Simulation summary

PET-MAD-S 1.6 (machine-learned potential) predicts that Y2ZnAl6 (space group C2/m) has a shear modulus (Hill average) of 48.66 GPa, a Young's modulus (Hill average) of 119.9 GPa, a Poisson's ratio (Hill average) of 0.232, a longitudinal speed of sound in a polycrystal of 5.954 km/s, a transverse speed of sound in a polycrystal of 3.518 km/s and an elastic Debye temperature of 434.8 K.
PET-MAD-S 1.6 (machine-learned potential) gives NbPtAl (space group F-43m) a shear modulus (Hill average) of 64.98 GPa, a Young's modulus (Hill average) of 172.0 GPa, an elastic constant C11 of 233.0 GPa, an elastic constant C12 of 127.1 GPa, an elastic constant C44 of 74.50 GPa and a Poisson's ratio (Hill average) of 0.324.
PET-OMAD-S (machine-learned potential) gives cristobalite-type boron phosphate (space group I-4) (at 12 GPa) a shear modulus (Hill average) of 69.22 GPa, a Young's modulus (Hill average) of 169.1 GPa, an elastic constant C11 of 185.8 GPa, an elastic constant C12 of 0.02 GPa, an elastic constant C13 of 100.7 GPa and an elastic constant C33 of 218.3 GPa.
DFT-PBEsol predicts that SrCdSn2P4 (space group I-4) has a shear modulus (Hill average) of 9.52 GPa, a Young's modulus (Hill average) of 26.73 GPa, an elastic constant C11 of 79.44 GPa, an elastic constant C12 of 48.30 GPa and an elastic constant C13 of 47.37 GPa.